Calculated properties

| Crystal | Space group | Theory | Result |
|---|---|---|---|
| monoclinic LaMo₂O₆ | P2₁, No. 4 | r2SCAN+U | volume 14.0 Å³/atom |
| cubic PbSn₃Se₄ | Pm-3m, No. 221 | r2SCAN+rVV10 | shear modulus 32 GPa; Young's modulus 80 GPa |